DFT results

Al8Fe4Lu [I4/mmm], neutral Al on the Fe site (AlFe), 26-atom host supercell | r2SCAN | N(E) within ~0.4 eV of E_F 0.433 states/eV per atom | spin polarisation in the vicinity of the Fermi level -30.56 % | total spin moment per cell 11.54 Bohr magnetons | maximum site-projected spin moment 2.150 Bohr magnetons
CaGa2Rh3 [P6/mmm], neutral vacant Rh site (VRh), 36-atom host supercell | PBEsol | N(E) within ~0.4 eV of E_F 0.578 states/eV per atom
O5Ru2 [C2/c], P atom occupying an O lattice site (PO) (site 2 of 3), 1 out of 20 | PBEsol | N(E) within ~0.4 eV of E_F 0.636 states/eV per atom
AgCu2Pd3 [P4/mmm] | rev-vdW-DF2 | N(E) within ~0.4 eV of E_F 1.058 states/eV per atom
AlCr8Zr3 [P3m1] | HSE06 | N(E) within ~0.4 eV of E_F 0.691 states/eV per atom
Ba2Ge3La2Si [Cm] | PBEsol | N(E) within ~0.4 eV of E_F 0.674 states/eV per atom | mixing energy relative to BaLaSi2 and BaLaGe2 in the Cmcm structure 3.653 meV/atom
Fe3Ge3Mn2 [R-3m] | rVV10 (remark: doubtful) | N(E) within ~0.4 eV of E_F 0.785 states/eV per atom | spin polarisation in the vicinity of the Fermi level 30.04 % | VRH shear modulus G 101.1 GPa | Young's modulus E in the Hill approximation 257.6 GPa | highest Γ-point phonon frequency of the simulation cell 307.4 cm⁻¹ | maximum site-projected spin moment 2.427 Bohr magnetons
As3La8NP3 [R-3m], neutral vacant P site (VP), 30-atom host supercell | PBEsol | N(E) within ~0.4 eV of E_F 0.680 states/eV per atom